First-principles data

Task: estimate the r2SCAN+U result for KTl2V3F12 (R-3m).
Answer: mean spins with what they induce (V) 2 μB

Q: What does r²SCAN give for FeAuZn (P4/nmm)?
A: The mean Bader basin volume (Fe) is 12.3 Å³, the mean Bader basin volume (Au) is 19.1 Å³ and the mean Bader basin volume (Zn) is 11.9 Å³.

Q: What does HSE give for TlSr2YCu2O7 (Pmm2)?
A: The calculated least direct gap is 2.99 eV and the calculated band gap with spin-orbit coupling is 2.16 eV.

Task: estimate the HSE result for CaAtBr (C2/m).
Answer: calculated least direct gap 4.44 eV, calculated band gap with spin-orbit coupling 3.60 eV and calculated least direct gap with spin-orbit coupling 3.60 eV

Task: estimate the r2SCAN+rVV10 result for CrTeSe (P3m1).
Answer: absorption of a small sphere in water (400 to 700 nm) 15 μm²/μm³ and absorption of a small sphere in water (700 to 1350 nm) 10 μm²/μm³

Task: estimate the r²SCAN result for Ba3CaPd (Pm-3m).
Answer: field gradient Vzz (Ba) -6.88 ×10²¹ V/m², field gradient's asymmetry (Ba) 0.00, quadrupole coupling size (Ba) 39.2 MHz, highest NQR line (Ba) 19.6 MHz, field gradient Vzz (Ca) 0.00 ×10²¹ V/m² and field gradient Vzz (Pd) 0.00 ×10²¹ V/m²

Q: What does r²SCAN give for SrNi2Si (Pmmn)?
A: The field gradient Vzz (Sr) is -10.1 ×10²¹ V/m², the field gradient's asymmetry (Sr) is 0.09, the quadrupole coupling size (Sr) is 74.5 MHz, the highest NQR line (Sr) is 12.4 MHz, the field gradient Vzz (Ni) is 5.67 ×10²¹ V/m² and the field gradient's asymmetry (Ni) is 0.28.

Task: estimate the r2SCAN+rVV10 shifted to the HSE06 gap result for C14H17N3O2 (P-1).
Answer: onset of direct absorption at 1 per μm 3.64 eV, calculated onset above band gap 0.06 eV, onset of direct absorption at 10 per μm 3.70 eV, direct absorption at 589 nm 0.00 per μm and efficiency of an ideal solar cell 0.5 μm thick by direct absorption 0.8 %

Task: estimate the r2SCAN+U result for Rb2PaNp3O12 (P-1).
Answer: electrons per atom (filled shells, Np 6d) 1.6, band centre from the valence band top (filled shells, Np 6d) -3.72 eV, electrons per atom (filled shells, Np 5f) 3.6, band centre from the valence band top (filled shells, Np 5f) -1.80 eV, electrons per atom (filled shells, O 2p) 4.5 and band centre from the valence band top (filled shells, O 2p) -2.68 eV

Q: What does r²SCAN give for Mg2Zn3Ga (Cm)?
A: The interband ε2 (3 eV) is 13 and the interband ε2 (5 eV) is 2.1.

Task: estimate the r²SCAN result for Ce5YS6 (C2/m).
Answer: volume 23.8 Å³ per atom

Task: estimate the r²SCAN result for La3PtGa3 (C2/m).
Answer: mean Bader charge (La) 1.35 e, mean Bader charge (Pt) -1.63 e and mean Bader charge (Ga) -0.80 e

Task: estimate the r²SCAN result for HfO2 (C2/m).
Answer: cohesive energy with spin-orbit coupling 7.62 eV/atom
Experiment gives HfO2 (phase not stated) a cohesive energy of 7.98 eV per atom (atomization enthalpy at 298 K, from measured heats, thermochemical cycle).

Task: estimate the r²SCAN result for Zr3MnRh2 (Cmmm).
Answer: states at the Fermi level 0.85 per eV per atom

Task: estimate the r2SCAN shifted to the HSE06 gap result for BaCuO2 (Cmcm).
Answer: refractive index at 589 nm (along a) 2.13, refractive index at 589 nm (along b) 1.96 and refractive index at 589 nm (along c) 2.18

Q: What does HSE give for CaTiVO5 (C2/c)?
A: The sizes of the largest moments within atomic spheres (V) is 0.71 μB.